Calculated properties

Task: estimate the DFT (PBEsol) result for In₃Ga₂AlN₆ [P3m1, #156].
Answer: enthalpy of formation -0.34 eV per atom

Q: What does SevenNet-0 (machine-learned potential) give for the (10-10) face of InAlS₃ [R-3, #148] (3.7 Å thin film)?
A: The γ_surf is 0.08 J/m².

Task: estimate the DFT (LDA) result for Ba₂ZrTiO₆ [Fm-3m, #225].
Answer: bulk modulus K 185 GPa

Task: estimate the DFT (PBEsol) result for the (10-10) surface of InAlO3 [P63/mmc] (8.5 Å film).
Answer: mean distance to the closest neighbouring atom 1.911 angstrom, z_max − z_min of the slab's atomic positions 7.671 angstrom and minimum distance between any two atoms 1.758 angstrom